Computed values

Formula; Symmetry; System; Functional; Result
Ti₂NbIn; Fm3̄m; (110) slab, 11.6 Å film; GGA-PBEsol; calculated bandgap 0.00 eV
Ta₇Mo; R3̄m; (112̄0) slab, 9.2 Å film; r²SCAN; work function φ 4.81 eV
La₂Pt₂Au; P4/mbm; neutral La monovacancy, 30-atom cell, from the pure elements; GGA-PBEsol; defect formation energy 4.00 eV
HfCo₂NiSi₅; P3m1; -; MS0; density of states within about 0.4 eV of the Fermi energy 0.354 states/eV per atom